Calculated properties

We ran r2SCAN on Rb2LiCrI6 (P-3m1) (-2.25% biaxial strain in the (0001) plane) and found that its highest spin moment of any atom is 2.907 μB.
We ran HSE06 on orthorhombic Co₂Pt (Cmcm) (uniaxial [100] strain of -2.4%) and found that its density of states within about 0.2 eV of the Fermi energy is 0.321 states/eV per atom, its spin polarization near the Fermi level is -20.75 % and its highest spin moment of any atom is 2.225 μB.
When rhombohedral La₆TaO₁₂ (R3̄) is calculated with SevenNet-l3i5 (machine-learned potential) (remark: without LO-TO splitting), the highest optical phonon frequency at Γ is 673 1/cm.
When monoclinic MgGeS₃ (C2/c) is calculated with MACE-MPA-0 (machine-learned potential), the wavenumber of the lowest-lying optical phonon at the Brillouin zone centre (negative if imaginary) is 64.30 1/cm.
We ran r2SCAN on Ta5WCo6 (Immm) and found that its ν_H is 0.397, its longitudinal wave velocity of the polycrystalline aggregate is 4.709 km s⁻¹, its S-wave velocity of the polycrystalline material is 1.946 km s⁻¹ and its Debye temperature from elastic constants is 273.5 K.
When TiAg5 (P4/mmm) is calculated with TM, the reflectivity at 589 nm is 62.85 %, the real part of the complex refractive index at 589 nm is 1.971, the Im(ñ) at 589 nm is 3.521, the real part of the complex refractive index at 193 nm is 1.056 and the Im(ñ) at 193 nm is 1.603.
We ran r2SCAN on tetragonal BeZnSn₂As₄ (I4̄2m) and found that its hole eff. mass (directional harmonic avg.) is 0.114 m_0 and its median optical transition energy is 3.780 eV.
When Sn4Zn2S3Se3 (C2/m) is calculated with MACE-MPA-0 (machine-learned potential), the volume is 24.1 Å^3/atom.
We ran SevenNet-l3i5 (machine-learned potential) on tetragonal BaSrCu₂Se₂F₂ (P4mm) and found that its c44 is 14.36 GPa, its ν_H is 0.354, its longitudinal wave velocity of the polycrystalline aggregate is 3.816 km s⁻¹, its S-wave velocity of the polycrystalline material is 1.812 km s⁻¹ and its Debye temperature from elastic constants is 224.3 K.
We ran LDA (VWN) on Au5Li (P-62m) and found that its density of states within about 0.2 eV of the Fermi energy is 0.284 states/eV per atom.
We ran LDA on PtSeO4 (Cmcm) and found that its volume is 11.3 Å^3/atom.
We ran AM05 on orthorhombic Rh₃AgCu₂Al₂ (Pmmm) (uniaxial [010] strain of -0.8%) and found that its density of states within about 0.2 eV of the Fermi energy is 0.360 states/eV per atom.
When triclinic MnZnF₄ (P1) is calculated with r2SCAN (remark: not the ground state), the formation energy from the elements is -2.74 eV atom⁻¹.
We ran HSE06 on rhombohedral Pt₃Au₂Ga₂ (R3̄m) and found that its bulk modulus B_0 is 157 GPa.
We ran PBEsol on tetragonal Ba₂PrRuO₆ (P4/mmm) (uniaxial [100] strain of +1.5%) and found that its volume is 14.6 Å^3/atom.
We ran rMS-RPBEl on tetragonal Y₂SeO₆ (I4̄2m) (fixed Y₂SO₆ cell) (remark: doubtful) and found that its hole eff. mass (directional harmonic avg.) is 1.913 m_0.